Crystal & Space group & System & Method & Remark & Result \\
\hline
(1 1 1)-oriented Zr4CoPd4Sn4 surface & P-43m, No. 215 & - & r²SCAN & - & surface energy γ 1.67 J/m² \\
RbBaLuSeO6 & F-43m, No. 216 & - & r²SCAN & - & bulk modulus K 146 GPa \\
MnZn2Ga2P4 & Pbcm & - & r²SCAN+rVV10 & - & cell volume per atom 19.0 A^3/atom \\
Gd2Si2O7 & P21/c & - & HSE06 & - & calculated lowest direct bandgap 6.43 eV; calculated electronic band gap Eg with SOC included 6.27 eV \\
Rb4MgTi4Te9 & R3m, No. 160 & - & r²SCAN & - & net spin moment 0.00 Bohr magnetons per atom \\
LuMoO3 & P-1, No. 2 & without spin polarization & r²SCAN & - & density ρ 8.93 g/cm^3; cohesive energy 6.61 eV per atom \\
Ca2PdZrO6 & R-3, No. 148 & - & r²SCAN & - & cell volume per atom 12.2 A^3/atom \\
Sc2Ni3Si & P63/mmc, No. 194 & - & r²SCAN & - & formation energy from the elements -0.73 eV per atom \\
(0 0 1)-oriented Ti7Ni4SiB12 surface & Pmmm, No. 47 & different cut, spin-unpolarized & r²SCAN & - & surface energy γ 2.52 J/m² \\
Al2IrO5 & Cmcm & - & r²SCAN & - & cell volume per atom 10.6 A^3/atom \\
Rb2PbSn & C2/c, No. 15 & - & r²SCAN+rVV10 & - & density ρ 4.80 g/cm^3; E_compound − E_competing phases 16 meV per atom; cohesive energy 2.41 eV per atom \\
(10-11)-oriented Sr2NiPd3 surface & R-3m, No. 166 & without spin polarization & r²SCAN & - & workfunction 2.51 eV \\
RhZn3As3 & P21/m, No. 11 & - & r²SCAN+rVV10 & the magnetic order is undecided & net spin moment 0.00 Bohr magnetons per atom \\
Y2Zr2O7 (yttrium zirconate) & Cm, No. 8 & - & HSE06 & - & calculated energy gap 5.21 eV \\
CoGaSb2 & Cm, No. 8 & - & r²SCAN+rVV10 & - & cell volume per atom 20.7 A^3/atom \\
YAuRu2O6 & Cm, No. 8 & - & r²SCAN & - & maximum local magnetic moment 1.36 Bohr magnetons; magnetization 0.08 T; Fermi-level spin polarization magnitude 37 %; energy advantage of parallel spin alignment over the best alternative arrangement -10 meV per magnetic atom \\